First-principles data

With HSE06, we obtain for LuNb2O8Y [I-4] (remark: doubtful: the cell and its end members may not have kept one structure) a ΔH_mix relative to YNbO4 (I41/a) and LuNbO4 (I41/a) of 0.548 meV per atom.